TaWVC3 [R3]
functional: PBEsol
elastic constant C33: 810.4 GPa
elastic constant C44: 148.5 GPa
polarization-averaged intraband plasma energy: 4.622 eV
intraband plasma energy for polarisation parallel to the basal plane: 4.750 eV
intraband plasma frequency ωp (E ∥ c): 4.352 eV
ρ0λ averaged over transport directions: 7.987 10⁻¹⁶ Ω m²

PtPd2Cd [P4/mmm, no. 123]
functional: r2SCAN
density of electronic states g(E) within roughly 0.2 eV on either side of the Fermi level: 0.832 states/eV per atom

InAlTe3 [P2_1/m, no. 11], under +2.4% shear between [010] and [001]
functional: DD-RSH-CAM
calculated bandgap: 1.36 eV

TaWTi [Amm2, no. 38], keeping the TaWMo lattice
functional: r2SCAN
electron-phonon coupling constant λ: 0.710
electron mean free path λ (300 K): 3.681 nm

AgTlSe [Pnma, no. 62], -0.8% (010) biaxial strain
functional: PBEsol
lowest Γ-point phonon frequency excluding acoustic modes (imaginary reported as negative): 23.45 cm^-1

In4B3Sb3As4 [R3m, no. 160]
functional: PET-OMat-S (machine-learned potential)
remark: without LO-TO splitting
highest-frequency Γ mode without LO–TO splitting: 592 cm^-1

zinc-blende MgSe [F-43m, no. 216], at 1 gigapascals
functional: r2SCAN
remark: without LO-TO splitting
highest-frequency Γ mode without LO–TO splitting: 282 cm^-1

Ba2CaTe3 [P-3m1]
functional: LC-ωPBE
calculated lowest direct bandgap: 7.588 eV

K2AgIrCl6 [P-3m1, no. 164]
functional: SCAN
hole conductivity effective mass (directional harmonic mean): 1.997 m_0

Zn2InNO2 [Cmc2_1, no. 36]
functional: HSE06
volume: 13.1 Å3/atom

In2PAs [P3m1, no. 156]
functional: PET-OMat-S (machine-learned potential)
average κL at 300 K: 30.15 W m-1 K-1
phonon thermal conductivity κph in the plane normal to c at 300 K: 29.89 W m-1 K-1
lattice thermal conductivity κL along c at 300 K: 30.67 W m-1 K-1
isotopically pure lattice thermal conductivity κ_pure at 300 K, averaged over x, y and z: 30.21 W m-1 K-1

Y6P3TeS2 [C2/m, no. 12]
functional: PBEsol
density of electronic states g(E) within roughly 0.4 eV on either side of the Fermi level: 0.330 states/eV per atom

In3GaAs4 [P-4m2, no. 115], +0.75% (110) biaxial strain
functional: PBEsol
remark: without LO-TO splitting
highest-frequency Γ mode without LO–TO splitting: 240 cm^-1

BaMgLi2V2O8 [P-3, no. 147]
functional: PET-OMAD-S (machine-learned potential)
Hill shear modulus: 43.41 GPa
aggregate Young's modulus Y (VRH): 110.4 GPa
elastic constant C11: 145.4 GPa
elastic constant C12: 55.98 GPa
elastic constant C13: 47.91 GPa
elastic constant C33: 132.9 GPa

Mg2ScZrAu2Cu2 [P-4m2, no. 115]
functional: vdW-DF3-opt2
density of electronic states g(E) within roughly 0.2 eV on either side of the Fermi level: 0.606 states/eV per atom

GaGeSb [P-3m1, no. 164]
functional: PBEsol
volume: 26.8 Å3/atom